With r2SCAN meta-GGA, we obtain for Hf5C4O (C2/m) a near-Fermi-level density of states (DOS, window half-width ≈ 0.4 eV) of 0.195 states/eV per atom.

With AM05, we obtain for HfTiZnGa (I-4m2) a near-Fermi-level density of states (DOS, window half-width ≈ 0.4 eV) of 0.775 states/eV per atom.

Calculations on a neutral Zn vacancy (14-fold site) in MgCu3Zn9 (P-1) (26-atom cell) with N12 yield a near-Fermi-level density of states (DOS, window half-width ≈ 0.4 eV) of 0.230 states/eV per atom.

Calculations on Nb4WCr3N4 (P4mm) with r2SCAN-L yield a near-Fermi-level density of states (DOS, window half-width ≈ 0.4 eV) of 0.366 states/eV per atom.

With DFT (PBEsol), we obtain for neutral La on the Co site in LaRuCoB2 (I-4m2) (simulation box of 25 atoms) a near-Fermi-level density of states (DOS, window half-width ≈ 0.4 eV) of 0.462 states/eV per atom.

Calculations on TaSn2 (P3_112) with HSE06 hybrid DFT yield a near-Fermi-level density of states (DOS, window half-width ≈ 0.4 eV) of 0.348 states/eV per atom.

With r2SCAN meta-GGA, we obtain for Sc substituting for Ca in orthorhombic CaVO3 (Pnma) (1 in 8) a near-Fermi-level density of states (DOS, window half-width ≈ 0.4 eV) of 0.265 states/eV per atom, a degree of spin polarisation around EF of 96.97 % and a maximum local spin moment of 1.043 μB.

With HSE06 hybrid DFT, we obtain for a Pb-for-Si substitution in Ir3Si (I4/mcm) (1-in-8 replacement) a near-Fermi-level density of states (DOS, window half-width ≈ 0.4 eV) of 0.388 states/eV per atom.

With HSE06 hybrid DFT, we obtain for Ba2NiPd3P8 (P-4m2) a near-Fermi-level density of states (DOS, window half-width ≈ 0.4 eV) of 0.226 states/eV per atom, a frequency of the highest optical mode at Γ in the computed cell of 497.1 cm⁻¹ and a mixing enthalpy with respect to I4/mmm BaPd2P4 and I4/mmm BaNi2P4 of 9.079 meV atom⁻¹.

With r2SCAN meta-GGA, we obtain for a neutral Sn vacancy in Ca2La3Sn3 (P6_3/mcm) (simulation box of 32 atoms) (remark: doubtful: the average over energy may be far from the value at the Fermi level itself, and can even change the other way) a near-Fermi-level density of states (DOS, window half-width ≈ 0.4 eV) of 0.555 states/eV per atom.

Calculations on neutral Zr on the Ge site in Zr4GeP2 (P2_1/m) (simulation box of 28 atoms) with DFT (PBEsol) yield a near-Fermi-level density of states (DOS, window half-width ≈ 0.4 eV) of 0.577 states/eV per atom.

Calculations on Ta substituting for Nb in Nb2Ru6B (Fm-3m) (1 in 8) with DFT (PBEsol) yield a near-Fermi-level density of states (DOS, window half-width ≈ 0.4 eV) of 0.716 states/eV per atom.

With r2SCAN meta-GGA, we obtain for Mo substituting for Hf (next to 6 C) in HfZrCN (P3m1) (1 in 8) a near-Fermi-level density of states (DOS, window half-width ≈ 0.4 eV) of 0.273 states/eV per atom.

With HSE06 hybrid DFT, we obtain for Al substituting for Cu in infinite-layer SrCuO2 (P4/mmm) (25% Al) (remark: doubtful: the average over energy may be far from the value at the Fermi level itself, and can even change the other way) a near-Fermi-level density of states (DOS, window half-width ≈ 0.4 eV) of 0.022 states/eV per atom.

Calculations on a neutral In interstitial in Y3PdIn5 (P31m) (27-atom cell) with N12 (remark: doubtful: a label or description may not fit the structure that was computed) yield a near-Fermi-level density of states (DOS, window half-width ≈ 0.4 eV) of 0.433 states/eV per atom.

With DFT (PBEsol), we obtain for Sc4PAsSb2 (P2/m) a near-Fermi-level density of states (DOS, window half-width ≈ 0.4 eV) of 0.263 states/eV per atom.